First-principles data

Calculations on C1 Ge1 Si2 in I-42d ((001) plane strained biaxially by -1%) with r2SCAN meta-GGA yield a lowest optical phonon at the zone centre (negative if imaginary) of 162.7 cm⁻¹.
Calculations on the yttrium nickel silicide YNi2Si2 in I4/mmm (at the lattice parameters of YPd2Si2) with DFT (PBEsol) yield a lowest optical phonon at the zone centre (negative if imaginary) of 107.4 cm⁻¹.
With PET-MAD-S 1.6 (machine-learned potential), we obtain for wurtzite aluminum nitride (+2% [11-20] uniaxial strain) a lowest optical phonon at the zone centre (negative if imaginary) of 248.7 cm⁻¹.
Calculations on the indium gallium aluminum nitride InGa2Al2N5 in R3m with PET-OMat-S (machine-learned potential) yield a lowest optical phonon at the zone centre (negative if imaginary) of 71.64 cm⁻¹.
With SevenNet-0 (machine-learned potential), we obtain for the zinc mercury sulfide ZnHgS2 in P-4m2 (+1.5% [100] uniaxial strain) a lowest optical phonon at the zone centre (negative if imaginary) of 51.61 cm⁻¹.
With GFN1-xTB (tight binding), we obtain for Mo1 S1 Se1 in P-6m2 ((0001) plane strained biaxially by +2%) (remark: doubtful: it relaxed to a cell whose proportions differ from the given one's by over 8%) a lowest optical phonon at the zone centre (negative if imaginary) of 16.99 cm⁻¹.
Calculations on NbC (niobium monocarbide) in P63/mmc with MACE-MPA-0 (machine-learned potential) yield a lowest optical phonon at the zone centre (negative if imaginary) of 155.2 cm⁻¹.
Calculations on wurtzite magnesium oxide ((10-10) plane strained biaxially by +1%) with PET-OMAD-S (machine-learned potential) yield a lowest optical phonon at the zone centre (negative if imaginary) of 178.2 cm⁻¹.
Calculations on the lutetium indium gallium oxide LuIn2GaO6 in R3 with DFT (PBE) yield a lowest optical phonon at the zone centre (negative if imaginary) of 114.5 cm⁻¹.
Calculations on Th2Ga intermetallic in I4/mcm with r2SCAN meta-GGA yield a lowest optical phonon at the zone centre (negative if imaginary) of 47.28 cm⁻¹.
With PET-OMAD-S (machine-learned potential), we obtain for CaSr4 intermetallic in R-3m a lowest optical phonon at the zone centre (negative if imaginary) of 28.27 cm⁻¹.
With PBEsol+D3(BJ), we obtain for GaAl3N4 in P-4m2 (-3.6% biaxial strain in the (110) plane) a lowest optical phonon at the zone centre (negative if imaginary) of 180.6 cm⁻¹.
With PET-OMAD-S (machine-learned potential), we obtain for Bi2 Ga3 Sb1 in P3m1 a lowest optical phonon at the zone centre (negative if imaginary) of 24.33 cm⁻¹.
Calculations on the calcium strontium zirconium oxide Ca2SrZr3O9 in P4/mmm with SevenNet-l3i5 (machine-learned potential) yield a lowest optical phonon at the zone centre (negative if imaginary) of -163.0 cm⁻¹.
Calculations on a sheet of Ga2TeSe (+1% uniaxial strain along a shortest lattice vector) with DFT (PBE) yield a lowest optical phonon at the zone centre (negative if imaginary) of 49.75 cm⁻¹.
Calculations on the indium lithium oxide InLi7O4 in Pmmm with SevenNet-l3i5 (machine-learned potential) yield a lowest optical phonon at the zone centre (negative if imaginary) of -122.0 cm⁻¹.
With DFT (PBEsol), we obtain for As1 Nb3 P2 in Fdd2 a lowest optical phonon at the zone centre (negative if imaginary) of 129.4 cm⁻¹.
With PBE+D3(BJ), we obtain for GaS (gallium(II) sulfide) in P63mc a lowest optical phonon at the zone centre (negative if imaginary) of 15.51 cm⁻¹, a mean electronic relative permittivity of 6.537 and a long-wavelength refractive index (mean over directions) of 2.557. Measurements on GaS (P63/mmc) find a refractive index of 2.715 (at 633 nm). Measurements on GaS (hexagonal, P63/mmc) find an electronic permittivity of 6.7 (in the basal plane).
Calculations on InP (indium phosphide) in P63mc (at the lattice parameters of InAs) with DFT (PBEsol) yield a lowest optical phonon at the zone centre (negative if imaginary) of 55.43 cm⁻¹.
Calculations on Cd2ZnS2Se in I-4m2 with r2SCAN meta-GGA yield a lowest optical phonon at the zone centre (negative if imaginary) of 41.96 cm⁻¹.
With rev-vdW-DF2, we obtain for Se1 Te3 Ti1 W1 in P3m1 (at 2 GPa) a lowest optical phonon at the zone centre (negative if imaginary) of 27.75 cm⁻¹.
With MACE-MPA-0 (machine-learned potential), we obtain for magnesium aluminate spinel a lowest optical phonon at the zone centre (negative if imaginary) of 243.7 cm⁻¹.
Calculations on Hg1 S1 Se1 Zn1 in R3m with Stillinger-Weber (force field) yield a lowest optical phonon at the zone centre (negative if imaginary) of 68.91 cm⁻¹.
Calculations on the cadmium mercury zinc telluride CdHg2Zn3Te6 in Cm with Stillinger-Weber (force field) yield a lowest optical phonon at the zone centre (negative if imaginary) of 36.69 cm⁻¹.
With DFT (PBE), we obtain for Ba2TiNbO6 in Fm-3m a lowest optical phonon at the zone centre (negative if imaginary) of 120.8 cm⁻¹.
Calculations on C2 Si1 Zr1 in P3m1 (+2% [1-100] uniaxial strain) with DFT (PBE) yield a lowest optical phonon at the zone centre (negative if imaginary) of 38.22 cm⁻¹.
With PBE+D3(BJ), we obtain for LiAlBr4 (lithium tetrabromoaluminate) in Cmmm a lowest optical phonon at the zone centre (negative if imaginary) of -56.28 cm⁻¹, a mean electronic relative permittivity of 3.891 and a long-wavelength refractive index (mean over directions) of 1.973.
Calculations on BiCuSeO in P4/nmm with PET-OMat-S (machine-learned potential) yield a lowest optical phonon at the zone centre (negative if imaginary) of 44.84 cm⁻¹.
With DFT (PBEsol), we obtain for the lithium strontium tin sulfide Li2SrSnS4 in I-42m a lowest optical phonon at the zone centre (negative if imaginary) of 96.19 cm⁻¹, a mean electronic relative permittivity of 5.373, a long-wavelength refractive index (mean over directions) of 2.318 and a birefringence (extraordinary less ordinary index) of -0.042.
With DFT (PBEsol), we obtain for Ge1 Si2 Sn1 in Pmm2 a lowest optical phonon at the zone centre (negative if imaginary) of 70.22 cm⁻¹.
With PBE+D3(BJ), we obtain for LiHgP in F-43m a lowest optical phonon at the zone centre (negative if imaginary) of 167.8 cm⁻¹.
Calculations on an ultrathin sheet of S1 Se1 V1 (strained -1% along both in-plane axes) with PET-OMat-S (machine-learned potential) yield a lowest optical phonon at the zone centre (negative if imaginary) of 156.5 cm⁻¹.